[r2SCAN meta-GGA] monoclinic Na₂CePaS₄ (space group P2/m, monoclinic): average Bader volume of Na = 9.5 Å³, average Bader volume of Ce = 20.6 Å³, average Bader volume of Pa = 21.6 Å³, average Bader volume of S = 33.0 Å³
[r2SCAN meta-GGA] orthorhombic La₃Os (space group Pnma, orthorhombic): average Bader volume of La = 30.4 Å³, average Bader volume of Os = 34.2 Å³
[r2SCAN meta-GGA] monoclinic Na(H₃PO₄)(H₂PO₄) (space group P2₁/c, monoclinic): average Bader volume of Na = 8.8 Å³, average Bader volume of H = 1.3 Å³, average Bader volume of P = 2.9 Å³, average Bader volume of O = 17.7 Å³
[r²SCAN+rVV10] C11H12ClNO4S (space group P-1): average Bader volume of C = 9.4 Å³, average Bader volume of H = 6.0 Å³, average Bader volume of O = 16.1 Å³, average Bader volume of N = 11.3 Å³, average Bader volume of S = 5.9 Å³, average Bader volume of Cl = 28.8 Å³